ZrCrN$_2$ (#123) / DFT-PBEsol / density of states within about 0.2 eV of the Fermi energy: 0.352 states/eV per atom / mean Fermi velocity ⟨v$_F$⟩: 5.803 10⁵ m/s / spin polarisation in the vicinity of the Fermi level: 16.22 % / Voigt–Reuss–Hill shear modulus: 155.2 GPa / isotropic Young's modulus in the Voigt–Reuss–Hill (VRH) scheme: 384.5 GPa / C$_{11}$: 470.7 GPa
AgSb$_2$Au (#65), at 1.5 GPa / DFT-PBEsol / density of states within about 0.2 eV of the Fermi energy: 0.386 states/eV per atom / mean Fermi velocity ⟨v$_F$⟩: 12.22 10⁵ m/s